First-principles data

| formula | symmetry | theory | remark | threshold energy for direct absorption of 1 per micrometer [eV] | computed optical absorption onset relative to Eg [eV] | threshold energy for direct absorption of 10 per micrometer [eV] | direct absorption coefficient at 589 nm [per μm] | ideal PCE at 0.5 μm absorber thickness (direct transitions only) [%] |
|---|---|---|---|---|---|---|---|---|
| Ba3TiTa4O15 | Pc | r2SCAN shifted to the HSE06 gap | - | 4.66 | 0.77 | 4.99 | 0.00 | 0.0 |
| C12H16O2 | P21/c | r2SCAN+rVV10 shifted to the HSE06 gap | - | 5.20 | 0.13 | 6.71 | 0.00 | 0.0 |
| Re2NaK3O9 | P63/mmc | r2SCAN shifted to the HSE06 gap | - | 3.95 | 0.51 | 4.26 | 0.00 | 0.3 |
| NiV(BO3)2 | P-1 | r2SCAN+U shifted to the HSE06 gap | - | 2.87 | 0.02 | 3.71 | 0.00 | 4.8 |
| U(C2O4)2·2H2O | C2/c | r2SCAN+rVV10 shifted to the HSE06 gap | - | 3.17 | 0.01 | 5.81 | 0.00 | 2.1 |
| KNaMg2Si4O10F2 | C2/m | r2SCAN shifted to the HSE06 gap | - | 7.44 | 0.17 | 9.10 | 0.00 | 0.0 |
| KCuZnS2 | Cmme | r2SCAN shifted to the HSE06 gap | - | 3.55 | 0.23 | 4.05 | 0.00 | 1.2 |
| ThH2Cl2 | R-3m | r2SCAN+rVV10 shifted to the HSE06 gap | - | 4.48 | 0.65 | 4.54 | 0.00 | 0.0 |
| GaTeF | Pm | r2SCAN+rVV10 shifted to the HSE06 gap | - | 2.97 | 0.09 | 3.58 | 0.00 | 4.6 |
| sorensenite (Na4Be2SnSi6O18·2H2O) | - | r2SCAN shifted to the HSE06 gap | - | 6.80 | 0.65 | 7.72 | 0.00 | 0.0 |
| AlCsP2Se2S5 | C2 | r2SCAN+rVV10 shifted to the HSE06 gap | - | 3.39 | 0.18 | 3.66 | 0.00 | 1.8 |
| Nd2NiO4 | P42/ncm | r2SCAN+U shifted to the HSE06 gap | 4f levels left out | 4.45 | 1.01 | 5.27 | 0.00 | 0.0 |
| C4H21NO6 | P21/m | r2SCAN+rVV10 shifted to the HSE06 gap | - | 6.42 | 0.29 | 8.27 | 0.00 | 0.0 |
| Al3H7S | P3m1 | r2SCAN+rVV10 shifted to the HSE06 gap | - | 4.85 | 0.10 | 5.44 | 0.00 | 0.0 |
| C11H9NO2Se | P-1 | r2SCAN+rVV10 shifted to the HSE06 gap | - | 4.94 | 0.09 | 5.39 | 0.00 | 0.0 |
| orthorhombic PbCsBr3 | - | r2SCAN shifted to the HSE06 gap+SOC | - | 3.29 | 0.10 | 3.81 | 0.00 | 2.2 |
| Mn2CaO4 | Fddd | r2SCAN+U shifted to the HSE06 gap | - | 3.99 | 0.40 | 4.83 | 0.00 | 0.1 |
| Ra2PoF8 | Imm2 | r2SCAN shifted to the HSE06 gap+SOC | - | 5.28 | 0.05 | 5.37 | 0.00 | 0.0 |
| CuSeO4 | P-1 | r2SCAN shifted to the HSE06 gap | - | 4.13 | 0.06 | 4.19 | 0.00 | 0.0 |
| NbMgCaO4F | C2/c | r2SCAN shifted to the HSE06 gap | - | 6.60 | 0.25 | 6.79 | 0.00 | 0.0 |
| CuC2N8·H2O | C2/c | r2SCAN shifted to the HSE06 gap | - | 4.41 | 0.03 | 4.48 | 0.00 | 0.0 |
| Ga7S10 | R32 | r2SCAN shifted to the HSE06 gap | - | 3.51 | 0.12 | 4.25 | 0.00 | 1.2 |
| C11H16O2S5 | P21 | r2SCAN+rVV10 shifted to the HSE06 gap | - | 3.22 | 0.01 | 3.26 | 0.00 | 2.7 |
| ordered MgBr0.5Cl1.5 | R-3m | r2SCAN+rVV10 shifted to the HSE06 gap | - | 6.61 | 0.10 | 7.42 | 0.00 | 0.0 |